First-principles data

CuWO4 (P-1), +0.5% uniaxial strain along [010]
functional: DFT (PBE)
remark: doubtful
magnetic moment: 0.2 μB/atom

Co₂PdPt (Cmmm), uniaxial strain ε = -1% along [001]
functional: DFT (PBE)
magnetic moment: 1.1 μB/atom

CdMnSe₂ (C2/m), +1% (010) biaxial strain
functional: DFT (PBE)
magnetic moment: 0.0 μB/atom

Cr₃NaO₈V (Cm)
functional: PBE+U
magnetic moment: 0.6 μB/atom

HfVO4 (P-4m2), on the lattice of HfSnO4
functional: DFT (PBE)
magnetic moment: 0.2 μB/atom

SmBCO (Ba₂Cu₃O₇Sm)
functional: hybrid DFT (HSE06)
magnetic moment: 0.4 μB/atom

Y2Cr2O3S3 (P-4m2)
functional: DFT-LDA
remark: doubtful
magnetic moment: 0.6 μB/atom

BaGeMn (P4/nmm)
functional: DFT (PBE)
magnetic moment: 0.0 μB/atom

Al₆Pt₃Ti (Amm2), under 5 GPa pressure
functional: RPBE
magnetic moment: 0.1 μB/atom

CoCu₂Ni₂ (R3m)
functional: AM05
magnetic moment: 0.4 μB/atom

L12 MnNi₃ (Pm-3m), -2.25% (001) biaxial strain
functional: RPBE
magnetic moment: 1.2 μB/atom
experimental value: unstrained MnNi3 (Cu3Au type (L1_2), Pm-3m): saturation moment per atom = 1.02 μB

thiospinel FeIn₂S₄, uniaxial strain ε = +2.4% along [001]
functional: DFT (PBEsol)
magnetic moment: 0.6 μB/atom